formula, space group, system, theory, remark, result, measured
CaSWO₆, "P3, trigonal", -, DFT-PBEsol, -, computed bandgap 3.05 eV, -
MgBeZn4Se6, P3m1, -, LAK, doubtful: it includes the strain energy of another functional's geometry, formation enthalpy -0.95 eV per atom, -
zinc-blende beryllium oxide, -, -, DFT-r2SCAN, -, density ρ 3.024 g cm⁻³; average nearest-neighbor distance 1.646 Å; a-axis lattice constant 3.801 Å; minimum pair distance r_min around Be sites 1.646 Å, "BeO (wurtzite, P63mc): density = 3.01 g/cm³ (X-ray density)"
Zr₂Hf₂CN₃, "P3̄m1, trigonal", -, HSE03, -, N(E) within ~0.2 eV of E_F 0.222 states/eV per atom, -
B₅N₃As₂, "Imm2, orthorhombic", -, mBEEF, -, reflectance R at λ = 589 nm 22.07 %; 589 nm extinction coefficient 0.030; n(193 nm) 3.442; 193 nm extinction coefficient 1.516, -
Be₄Se₃O, "Amm2, orthorhombic", -, DFT-r2SCAN, -, electron effective mass 0.40 m0, -
LaAlPAs, R3m, -, DFT-PBEsol, without LO-TO splitting, highest optical phonon frequency at Γ 414 cm-1, -
AlZn₃Cd₂, "R3̄m, rhombohedral", -, N12, -, mean atomic volume 17.7 Å³ per atom, -
CrB-type YGe, -, "-3.6% uniaxial strain along [100], other dimensions held", DFT-HSE06, without LO-TO splitting, highest optical phonon frequency at Γ 225 cm-1, -
Cu₃Zr₂Si, "R3̄m, rhombohedral", on the lattice of Zr2Rh3Si, PBEsol+SOC, "doubtful: a missing or small moment may come from starting with too little spin, or none", N(E) within ~0.2 eV of E_F 1.419 states/eV per atom; largest on-site spin moment 0.003 Bohr magnetons, -
Ga₃In₃Y₂N₈, "P3m1, trigonal", -, DFT-HSE06, -, lowest optical phonon frequency at Γ (imaginary shown as negative) 32.82 cm-1, -
SnInCu₁₀, "C2/m, monoclinic", -1.6% biaxial strain in the (010) plane, DFT-r2SCAN, -, N(E) within ~0.4 eV of E_F 0.266 states/eV per atom; strain energy per atom 3.977 meV atom⁻¹; ⟨σ_∥⟩ (tension positive) -2.750 GPa, -
Pd2Pt2Ge, Pm, -, r²SCAN+SOC, -, "N(E) within ~0.4 eV of E_F 0.552 states/eV per atom; E_mix (ref. Pd₄Ge and Pt₄Ge, both Cmmm) -14.12 meV atom⁻¹", -
HgZn3SeTe3, R3m, at 2 GPa, GW (G₀W₀@r²SCAN), -, computed smallest direct gap 0.793 eV, -
AlIrS, "Pmn2₁, orthorhombic", -, DFT-PBEsol, -, direction-averaged hole mass m_h (harmonic mean) 0.432 m0; Voigt–Reuss–Hill shear modulus 80.79 GPa; Hill Young's modulus E_H 206.1 GPa; ν_H 0.276; longitudinal sound speed in the polycrystalline material 5.466 km/s, -
Al₄Ga₃InLa₂, "Amm2, orthorhombic", +1.6% uniaxial strain along [001], DFT-r2SCAN, -, "N(E) within ~0.2 eV of E_F 0.485 states/eV per atom; strain energy per atom 1.003 meV atom⁻¹; uniaxial stress (+ tensile, − compressive) 0.873 GPa", -